First-principles data

Q: What does HSE06 at r2SCAN's lattice give for a P substitutional on Al (P$_{\mathrm{Al}}$) in w-aluminium nitride (charge state 0, C_3v symmetry)?
A: The average P–N bond length over 3 bonds to the defect P is 1.768 Å.